Simulation summary

According to r2SCAN+rVV10 with HSE06 band edges, the cubic SrSe(100)/trigonal CaMg2As2(0001) interface has a valence band lineup (SrSe measured from CaMg2As2) of -1.51 eV and a conduction band lineup (SrSe measured from CaMg2As2) of -0.408 eV.